Relaxed structures from a DFT study of these cases:
- solid Mn(C11H25NPTe)2 (C11H25NPTe has SMILES CC(C)[N-]P(=[Te])(C(C)(C)C)C(C)(C)C); molecular crystal
- gaseous Mn(C11H25NPTe)2 (C11H25NPTe has SMILES CC(C)[N-]P(=[Te])(C(C)(C)C)C(C)(C)C)

They can include metastable forms, forms that only their symmetry keeps from distorting, and reference structures, such as a clean host or a free molecule. Many lattices were held, and may come from another functional.

The crystal (Mn(C11H25NPTe)2, net moment 20 μB), relaxed in rev-vdW-DF2 with the lattice free:
{"group": "P2_1/c", "cell": {"a": 15.697, "b": 12.757, "c": 15.206, "beta": 90.01}, "sites": [["C", "4e", 0.0128, 0.6377, 0.8167], ["C", "4e", 0.0749, 0.0919, 0.5525], ["C", "4e", 0.077, 0.1446, 0.6434], ["C", "4e", 0.1021, 0.2397, 0.132], ["C", "4e", 0.1088, 0.1697, 0.8711], ["C", "4e", 0.1214, 0.6595, 0.559], ["C", "4e", 0.1873, 0.139, 0.8168], ["C", "4e", 0.2064, 0.7187, 0.9644], ["C", "4e", 0.2115, 0.6937, 0.5327], ["C", "4e", 0.2405, 0.2377, 0.7978], ["C", "4e", 0.2422, 0.0624, 0.8707], ["C", "4e", 0.2466, 0.5547, 0.7622], ["C", "4e", 0.292, 0.0383, 0.125], ["C", "4e", 0.3011, 0.0936, 0.6091], ["C", "4e", 0.3105, 0.0583, 0.5131], ["C", "4e", 0.3208, 0.5385, 0.6972], ["C", "4e", 0.3882, 0.0889, 0.6542], ["C", "4e", 0.3968, 0.0083, 0.2471], ["C", "4e", 0.4244, 0.6036, 0.4935], ["C", "4e", 0.4394, 0.6761, 0.5726], ["C", "4e", 0.4468, 0.7105, 0.0392], ["C", "4e", 0.4767, 0.1477, 0.8815], ["H", "4e", 0.0165, 0.669, 0.7494], ["H", "4e", 0.0223, 0.1265, 0.514], ["H", "4e", 0.036, 0.5562, 0.8156], ["H", "4e", 0.0563, 0.684, 0.8583], ["H", "4e", 0.0582, 0.2037, 0.0839], ["H", "4e", 0.0637, 0.0069, 0.5579], ["H", "4e", 0.0664, 0.1021, 0.8828], ["H", "4e", 0.0718, 0.2333, 0.8405], ["H", "4e", 0.0853, 0.6346, 0.5003], ["H", "4e", 0.0876, 0.7258, 0.5901], ["H", "4e", 0.0957, 0.1946, 0.1933], ["H", "4e", 0.1218, 0.5939, 0.6062], ["H", "4e", 0.1305, 0.1986, 0.9358], ["H", "4e", 0.1344, 0.1044, 0.5159], ["H", "4e", 0.1673, 0.2303, 0.1065], ["H", "4e", 0.1719, 0.6505, 0.9918], ["H", "4e", 0.173, 0.7463, 0.905], ["H", "4e", 0.1918, 0.5937, 0.7312], ["H", "4e", 0.2027, 0.2001, 0.2667], ["H", "4e", 0.2052, 0.5066, 0.3914], ["H", "4e", 0.2258, 0.0226, 0.2866], ["H", "4e", 0.2365, 0.0096, 0.0878], ["H", "4e", 0.2434, 0.6259, 0.5015], ["H", "4e", 0.25, 0.0621, 0.4767], ["H", "4e", 0.2641, 0.2311, 0.3611], ["H", "4e", 0.265, 0.1037, 0.93], ["H", "4e", 0.2666, 0.6023, 0.8188], ["H", "4e", 0.2703, 0.6931, 0.944], ["H", "4e", 0.273, 0.1122, 0.1571], ["H", "4e", 0.279, 0.1761, 0.6091], ["H", "4e", 0.2965, 0.2216, 0.7566], ["H", "4e", 0.2981, 0.0347, 0.8335], ["H", "4e", 0.333, 0.5236, 0.0109], ["H", "4e", 0.3431, 0.0574, 0.0784], ["H", "4e", 0.3579, 0.1071, 0.4785], ["H", "4e", 0.3641, 0.6205, 0.4594], ["H", "4e", 0.3747, 0.0773, 0.2847], ["H", "4e", 0.3838, 0.1093, 0.7242], ["H", "4e", 0.3897, 0.6857, 0.003], ["H", "4e", 0.4139, 0.0085, 0.6505], ["H", "4e", 0.424, 0.1597, 0.9287], ["H", "4e", 0.4242, 0.548, 0.7943], ["H", "4e", 0.4257, 0.5204, 0.5116], ["H", "4e", 0.4342, 0.1427, 0.6231], ["H", "4e", 0.4477, 0.036, 0.2031], ["H", "4e", 0.4585, 0.6554, 0.0936], ["H", "4e", 0.4654, 0.199, 0.8244], ["H", "4e", 0.4741, 0.0657, 0.8595], ["H", "4e", 0.4762, 0.6168, 0.4454], ["H", "4e", 0.4987, 0.2066, 0.5066], ["Mn", "4e", 0.245, 0.6321, 0.1746], ["N", "4e", 0.2388, 0.0264, 0.6559], ["N", "4e", 0.2611, 0.73, 0.6098], ["P", "4e", 0.1561, 0.0664, 0.712], ["P", "4e", 0.3454, 0.6745, 0.652], ["Te", "4e", 0.0873, 0.5983, 0.2549], ["Te", "4e", 0.3822, 0.7111, 0.2751]]}

A free molecule (22 C, 50 H, 1 Mn, 2 N, 2 P and 2 Te atoms, net moment 5 μB), relaxed in rev-vdW-DF2:
79
pbc="F F F"
H 0.65 -3.946 -0.002
H 1.715 -2.54 0.224
H 2.111 -3.777 -1.008
H 1.94 -0.812 -1.701
H 0.918 -0.964 -3.151
H 2.237 -2.135 -2.863
H -0.481 4.202 -1.361
H -0.885 3.885 0.345
H -1.258 2.66 -0.889
H 1.436 3.092 -2.477
H 0.701 1.5 -2.139
H 2.381 1.823 -1.645
H -2.799 0.758 -2.674
H -1.167 0.166 -3.077
H -2.434 0.204 -4.336
H -4.546 -2.572 -3.091
H -4.476 -1.107 -4.09
H -4.744 -0.961 -2.334
H -2.195 -3.427 -3.736
H -0.89 -2.225 -3.925
H -2.341 -2.131 -4.938
H -2.874 -4.612 -2.244
H -2.658 -5.502 -0.727
H -1.289 -4.606 -1.416
H -4.661 -4.268 0.274
H -4.867 -3.431 -1.277
H -4.724 -2.487 0.233
H -2.567 -4.443 1.428
H -2.592 -2.668 1.636
H -1.14 -3.462 0.985
H -0.97 1.74 3.542
H -1.044 2.893 2.191
H -1.079 3.493 3.873
H 1.135 1.552 4.986
H 0.782 3.257 5.366
H 2.413 2.791 4.845
H 0.75 5.005 3.501
H 1.019 4.536 1.81
H 2.363 4.479 2.987
H 3.553 2.92 0.052
H 5.034 2.833 1.023
H 3.669 3.811 1.594
H 4.9 0.439 0.75
H 3.273 0.383 0.016
H 3.608 -0.547 1.498
H 5.219 1.301 3.009
H 3.738 0.699 3.797
H 4.092 2.454 3.75
H 0.036 -3.146 -2.272
H 1.547 3.559 -0.031
Te -3.065 0.07 0.268
Te 0.906 -0.633 2.873
N -0.546 -1.592 -0.934
N 0.795 1.657 0.571
C 1.288 -3.222 -0.53
C 1.452 -1.535 -2.376
C -0.522 3.421 -0.584
C 1.381 2.273 -1.742
C -2.242 0.018 -3.265
C -4.202 -1.528 -3.107
C -1.979 -2.368 -3.923
C -2.378 -4.579 -1.264
C -4.362 -3.377 -0.304
C -2.238 -3.485 0.99
C -0.644 2.734 3.201
C 1.345 2.59 4.69
C 1.289 4.295 2.849
C 3.932 2.877 1.082
C 3.82 0.393 0.971
C 4.15 1.515 3.182
C 0.498 -2.425 -1.573
C 0.856 2.777 -0.395
C -2.681 -1.419 -2.934
C -2.831 -3.372 -0.427
C 0.889 2.866 3.25
C 3.445 1.618 1.824
P -2.162 -1.726 -1.124
P 1.548 1.566 2.017
Mn -0.278 -0.072 0.404

A free molecule (22 C, 50 H, 1 Mn, 2 N, 2 P and 2 Te atoms, net moment 5 μB), relaxed in rev-vdW-DF2:
79
pbc="F F F"
H -0.861 -3.135 0.914
H 0.701 -2.304 1.115
H 0.665 -4.049 0.739
H 2.213 -1.882 -0.964
H 1.73 -2.578 -2.528
H 2.178 -3.658 -1.184
H -1.518 -0.318 3.931
H 0.118 -0.811 3.418
H -1.232 -0.869 2.257
H -2.527 1.825 3.18
H -2.338 1.318 1.473
H -1.692 2.881 2.006
H -0.104 0.436 -4.056
H 0.839 -0.987 -3.562
H 0.355 -0.792 -5.27
H -3.272 -1.409 -4.953
H -1.934 -0.86 -5.981
H -2.566 0.213 -4.706
H -1.993 -3.473 -4.316
H -0.336 -3.381 -3.651
H -0.643 -2.977 -5.352
H -2.715 -4.075 -2.515
H -3.962 -4.125 -1.254
H -2.265 -3.895 -0.797
H -5.378 -2.213 -2.064
H -4.366 -2.349 -3.515
H -4.592 -0.758 -2.727
H -2.744 -1.738 0.473
H -4.433 -2.244 0.188
H -3.914 -0.576 -0.203
H 3.235 -0.653 1.278
H 2.031 -0.767 2.588
H 3.773 -0.884 2.966
H 4.783 1.39 1.121
H 5.271 0.964 2.783
H 4.76 2.623 2.41
H 3.539 0.842 4.643
H 1.83 1.201 4.323
H 3.053 2.504 4.264
H 0.002 3.78 3.046
H 0.954 5.274 3
H 1.606 3.845 3.823
H 0.538 5.354 0.638
H -0.206 3.739 0.462
H 1.224 4.163 -0.508
H 2.862 5.579 1.381
H 3.587 4.154 0.595
H 3.659 4.344 2.375
H -0.311 -3.543 -1.5
H -0.061 1.674 3.504
Te -2.149 1.243 -1.87
Te 2.549 1.462 -0.918
N -0.451 -1.439 -1.184
N 0.388 1.16 1.484
C 0.173 -3.083 0.541
C 1.668 -2.715 -1.438
C -0.8 -0.298 3.095
C -1.846 1.836 2.313
C 0.035 -0.642 -4.225
C -2.337 -0.834 -4.954
C -1.055 -2.901 -4.331
C -3.018 -3.638 -1.554
C -4.46 -1.836 -2.548
C -3.604 -1.631 -0.205
C 3.027 -0.385 2.325
C 4.565 1.567 2.185
C 2.858 1.45 4.022
C 1.023 4.173 2.953
C 0.751 4.283 0.477
C 3.032 4.494 1.483
C 0.215 -2.741 -0.951
C -0.523 1.142 2.652
C -1.278 -1.415 -4.005
C -3.267 -2.12 -1.626
C 3.136 1.135 2.543
C 1.672 3.795 1.61
P -1.72 -1.145 -2.168
P 1.834 1.91 1.377
Mn 0.04 0.369 -0.369
